Simulation summary

At the PBEsol+D3(BJ) level, ordered InAl0.5Ga0.5O3 (space group No. 146) shows a formation energy per atom of -2.07 eV/atom.